First-principles data

rev-vdW-DF2 gives MoOCl4 adsorbed on Si-terminated tetragonal MoSi2(112) precovered with 6.5 CH3 per nm² (1.24 nm² cell) (remark: the surface itself rearranges; the layer rearranges into a higher form than its reference, and a lower one may exist; an adsorbed state may be short-lived; the layer has a lower arrangement that the search missed; may include a further rebuilding of the surface) a sum of net atomic Bader charges over the adsorbate of -2.37 e, a change in work function due to adsorption of 1.15 eV and a highest-frequency harmonic mode of the adsorbate of 688 cm⁻¹.
rev-vdW-DF2 gives Ru(acac)2 adsorbed on Al/Ru-terminated RuAl(110) (acac: acetylacetonate) a sum of net atomic Bader charges over the adsorbate of -1.73 e, a Δφ on adsorption at 1.77 nm² per adsorbate of -0.89 eV and a highest-frequency harmonic mode of the adsorbate of 3055 cm⁻¹.
rev-vdW-DF2 predicts that Ir(EtCp) adsorbed on Ir(100) has a sum of net atomic Bader charges over the adsorbate of 0.29 e, a Δφ on adsorption at 1.19 nm² per adsorbate of -1.27 eV and a highest-frequency harmonic mode of the adsorbate of 3159 cm⁻¹.
rev-vdW-DF2 gives NH2NH adsorbed on Ru(10-15) precovered with 8.9 NH per nm² (1.35 nm² cell) a sum of net atomic Bader charges over the adsorbate of -0.21 e, a change in work function due to adsorption of -0.48 eV and a highest-frequency harmonic mode of the adsorbate of 3431 cm⁻¹.
rev-vdW-DF2 gives SiH3Cl adsorbed on Co/Si-terminated CoSi(100) precovered with 1.9 (EtCp) per nm² (1.56 nm² cell) (remark: it may split as it lands) a sum of net atomic Bader charges over the adsorbate of -0.27 e, a change in work function due to adsorption of 0.14 eV and a highest-frequency harmonic mode of the adsorbate of 2133 cm⁻¹.
r2SCAN+rVV10 predicts that Si(OEt)4 adsorbed on bare θ-TaN(0001), ending in Ta (coverage 1.12 per nm², intact) (remark: the surface is metastable, as it has a lower form; at best metastable, as a reacted form is lower in r2SCAN+rVV10) has an adsorbate charge state from Bader charge analysis (net charge, electron gain negative) of -1.32 e and an adsorbate-induced work function change of -2.10 eV.
rev-vdW-DF2 predicts that SiH2I adsorbed on Si-terminated NiSi2(111) precovered with 1.7 PF3 per nm² (1.15 nm² cell) (remark: an adsorbed state may be short-lived) has a sum of net atomic Bader charges over the adsorbate of -0.08 e, a change in work function due to adsorption of 0.20 eV and a highest-frequency harmonic mode of the adsorbate of 2133 cm⁻¹.
rev-vdW-DF2 gives the CH3 adsorbate on Rh(211) precovered with acetylacetonate (acac) at an areal density of 1.7 nm⁻² (1.78 nm² cell, acac: acetylacetonate) a sum of net atomic Bader charges over the adsorbate of -0.18 e, a change in work function due to adsorption of -0.07 eV and a highest-frequency harmonic mode of the adsorbate of 3009 cm⁻¹.
rev-vdW-DF2 gives Al(C2H5)3 adsorbed on the mixed aluminum/iridium-terminated (110) face of IrAl already covered with 2.9 PF3 species per square nanometer (1.02 nm² cell) (remark: a bond is so stretched that an adsorbate may be little more than its pieces; an adsorbed state may be short-lived; it may split as it lands) a sum of net atomic Bader charges over the adsorbate of 0.41 e, a change in work function due to adsorption of -0.36 eV and a highest-frequency harmonic mode of the adsorbate of 3052 cm⁻¹.
r2SCAN+rVV10 gives SiH3(NiPr2)(ads) on freestanding ML-WS2 (coverage 0.72 per nm², intact) an adsorbate charge state from Bader charge analysis (net charge, electron gain negative) of -0.01 e and an adsorption-induced vacuum level shift of 0.25 eV.
r2SCAN+rVV10 predicts that WF6 adsorbed on hydroxylated α-Al2O3(0001), with 5.1 terminal OH and 5.1 bridging OH per nm² (coverage 0.73 per nm², intact) (remark: at best metastable, as a reacted form is lower in r2SCAN+rVV10) has an adsorbate charge state from Bader charge analysis (net charge, electron gain negative) of -0.28 e and an adsorption-induced vacuum level shift of 0.19 eV.
rev-vdW-DF2 predicts that N2O adsorbed on Mo(110) precovered with 2.9 (CH3)3CN per nm² (1.75 nm² cell) (remark: an adsorbed state may be short-lived; it may split as it lands) has a sum of net atomic Bader charges over the adsorbate of -1.52 e, a change in work function due to adsorption of 0.23 eV and a highest-frequency harmonic mode of the adsorbate of 1249 cm⁻¹.
r2SCAN+rVV10 predicts that aniline adsorbed on β-Si3N4(0001) with 6.0 Si-H and 6.0 NH per nm² (coverage 0.67 per nm², intact) has an adsorbate charge state from Bader charge analysis (net charge, electron gain negative) of 0.04 e and an adsorption-induced vacuum level shift of -0.25 eV.
rev-vdW-DF2 gives TaF adsorbed on Al-terminated Al3Ta(110) precovered with 8.6 F per nm² (1.4 nm² cell) (remark: the surface itself rearranges; the layer rearranges into a higher form than its reference, and a lower one may exist) a sum of net atomic Bader charges over the adsorbate of -0.61 e, a change in work function due to adsorption of -0.27 eV and a highest-frequency harmonic mode of the adsorbate of 630 cm⁻¹.
rev-vdW-DF2 gives SiH3SiHSiH3 at Ni-terminated Ni2Si(100) (δ phase, b < a < c axis convention) precovered by 13.4 Si per nm² (1.05 nm² cell) (remark: the surface itself rearranges) a sum of net atomic Bader charges over the adsorbate of 0.07 e, a change in work function due to adsorption of -0.32 eV and a highest-frequency harmonic mode of the adsorbate of 2157 cm⁻¹.
rev-vdW-DF2 gives SiH3CH3 adsorbed on the CH3O-precovered Si-terminated NbSi2(10-12) surface (7.8 CH3O/nm²) (1.53 nm² cell) (remark: the surface itself rearranges; an adsorbed state may be short-lived) a sum of net atomic Bader charges over the adsorbate of 0.01 e, a change in work function due to adsorption of 0.05 eV and a highest-frequency harmonic mode of the adsorbate of 3029 cm⁻¹.
rev-vdW-DF2 gives RhF6 adsorbed on the mixed aluminum/rhodium-terminated (110) face of RhAl already covered with 3.0 CH3CH(CH2)CH3 species per square nanometer (1.01 nm² cell) (remark: it may split as it lands) a sum of net atomic Bader charges over the adsorbate of -2.56 e, a change in work function due to adsorption of 1.53 eV and a highest-frequency harmonic mode of the adsorbate of 597 cm⁻¹.
r2SCAN+rVV10 predicts that adsorbed ruthenocene on an adsorbate-free GaP(110) surface (coverage 0.80 per nm², intact) has an adsorbate charge state from Bader charge analysis (net charge, electron gain negative) of 0.06 e and an adsorption-induced vacuum level shift of -0.81 eV.
rev-vdW-DF2 gives ring adsorbate cyclo[CH2CH2CH2CHCHCH] on TiSi2 (C54)(131) (Si/Ti-terminated, a < b < c) a sum of net atomic Bader charges over the adsorbate of -0.69 e, a Δφ on adsorption at 1.11 nm² per adsorbate of -0.60 eV and a highest-frequency harmonic mode of the adsorbate of 3036 cm⁻¹.